Simulation summary

With binary-encounter-Bethe (BEB) theory on Hartree-Fock orbitals with an ωB97M-V threshold, we obtain for gaseous O3 (name: ozone) (remark: not checked against measurements; its ionization threshold is unsure; spin-contaminated) a total EI cross section (15 eV) of 0.100 Å², a total EI cross section (20 eV) of 0.551 Å², a total EI cross section (30 eV) of 1.62 Å², a total EI cross section (50 eV) of 2.94 Å², a total EI cross section (70 eV) of 3.53 Å² and a total EI cross section (100 eV) of 3.81 Å². Calculations on an In atom (neighbours O at 2.04, 2.16, 2.19, 2.23, 2.24 and 2.63 Å; nearest metal In at 3.22 Å; 2.28 Å from the defect) at interstitial H (charge +1; as a hydroxyl; nearest metals In at 2.3 Å, Zn at 2.4 Å, Zn at 2.4 Å, Ga at 2.7 Å and In at 2.8 Å) in amorphous phase of InGaZnO4 (3 K/ps quench) with LAK on r2SCAN geometries (remark: such values missed their lab check, which had only other elements; a learned potential made the glass; includes a lasting rearrangement of the glass) yield a QCC C_Q for In-115 of 251 MHz and an electric-field-gradient (EFG) asymmetry η of 0.69. With RPBE//rev-vdW-DF2, we obtain for the reaction AlH(CH3)2* → AlH(CH3)* + CH3* on Al-terminated θ-CuAl2(001) precovered with 15.7 Al per nm² (A = 1.46 nm²) (remark: this method puts whole depositions too far uphill) a ΔEr (each adsorbed species calculated separately) of -0.39 eV. With ωB97M-V//r2SCAN+rVV10, we obtain for the reaction Al* + 3 F* + 2 H(Me2amd)(g) → Al vacancy + AlF(Me2amd)2(g) + 2 HF(g) (Me2amd = N,N'-dimethylacetamidinate) at a top Al atom (originally bonded to 5 F) on alpha-AlF3(11-20) (cell area 1.39 nm²) (remark: r2SCAN+rVV10 missed its lab check on which materials etch) a ΔE_overall per atom removed of 4.27 eV. With r2SCAN+rVV10, we obtain for layered hexagonal (held flat) AlN with Ca on 8.33% of the cation sites and Si on 8.33% of the cation sites (clamped to the wurtzite phase's (0001) plane at -1% biaxial strain, one quasi-random Al40Ca4Si4N48 cell) an ECN(Al) of 3.3, an average bond length of Al of 1.803 Å, an ECN(Ca) of 4.2, an average bond length of Ca of 2.109 Å, an ECN(Si) of 3.4 and an average bond length of Si of 1.725 Å. Calculations on Si at the Σ9 (221)[1-10] symmetric tilt grain boundary in fcc Cu (substituting for Cu, 2.61 solute atoms per nm²) with LAK + Landauer transport (remark: the same calculation in r2SCAN missed its lab check on pure metals' clean boundaries; may not be converged) yield a RA_doped − RA_clean of 0.053 fΩ m², a specific resistance of 0.308 fΩ m², an average reflection probability R of 25.9 % and an area-normalized Landauer conductance of 0.8424 ×10¹⁵ S/m². Calculations on an inhibitor layer of hexamethyldisilazane (bound by SiMe3(NHSiMe3) → Si2C6H18N* + ½ H2) on clean Ru(0001) (supercell area of 1.57 nm²) with r2SCAN+rVV10 (remark: this method missed its lab check on layers' densities and losses) yield a stepwise reaction energy per added molecule for a coverage increase from 0 to 0.6 molecules/nm² of -1.51 eV, a stepwise reaction energy per added molecule for a coverage increase from 0.6 to 1.3 molecules/nm² of -1.23 eV and a stepwise reaction energy per added molecule for a coverage increase from 1.3 to 1.9 molecules/nm² of -1.12 eV. With DD-PBE0 on HSE06 geometries, we obtain for Zr on Al's site in α-Al2O3 in R-3c (charge -1, spin 1, about C3 symmetry, nucleus: Al with 6 O at 1.84 to 1.97 Å, 4.76 Å from the atom with the most spin, mean of 3 alike) a ∫(ρ↑ − ρ↓) dV over the atom's Voronoi cell of 0.001 electrons. With HSE06 ΔSCF, we obtain for a Si atom (bonded to 3 O at 1.69 to 1.78 Å; 1.5 Å from the defect's centre; 2.1 Å into the amorphous SiO2 from the interface) at an O vacancy (charge -1; spin moment 1 μB; 3.1 Å into the amorphous SiO2 from the interface) in a stack of amorphous HfO2 film on amorphous SiO2 (remark: atoms' shifts narrowly missed their lab check; one small model of the interface; the mean of any spin-split line; the frozen core made Si's shifts 12% too large in test molecules; not converged with the cell's size) a XPS binding-energy shift of Si 2p from the same atom's defect-free value of -2.55 eV. Calculations on the reaction AlH(CH3)2Br* → AlH(CH3)2* + Br* on Al-terminated Al3Ti(110) with optB88-vdW//rev-vdW-DF2 (remark: the same calculation in rev-vdW-DF2 missed its lab check) yield an ETS − EIS, with the adsorbed reactant as initial state of 0.22 eV. Calculations on a 3-layer stack of InSe in AbbA CaaC AbbA stacking (sites labeled bottom to top, uppercase for anions, carriers induced equally by top and bottom gates, Fermi-Dirac occupations at 300 K, frozen geometry, potential in the vacuum above minus that below, each extrapolated to midway between the highest and lowest atoms) with LDA (remark: the same calculation in r2SCAN+rVV10 missed its lab check) yield a potential step at a hole density of 3×10¹³ cm⁻² of 0.0 mV, a potential step at a hole density of 1×10¹³ cm⁻² of 0.0 mV, a potential step at a hole density of 0.3×10¹³ cm⁻² of 0.0 mV, an electrostatic potential difference across the undoped stack of 0.0 mV, an electrostatic potential step at ne = 0.3×10¹³ cm⁻² of 0.0 mV and an electrostatic potential step at ne = 1×10¹³ cm⁻² of 0.0 mV. Calculations on a Bi_Ga center in gallium nitride (charge q = 0, n_def = 1×10²⁰ cm⁻³) with PBEsol (partly with r2SCAN force constants) + T-matrix and Boltzmann transport (remark: the same calculation in r2SCAN missed its lab check) yield a 300 K lattice thermal conductivity k⊥c of 77.8 W/(m K) and a κph(300 K) along c of 75.9 W/(m K).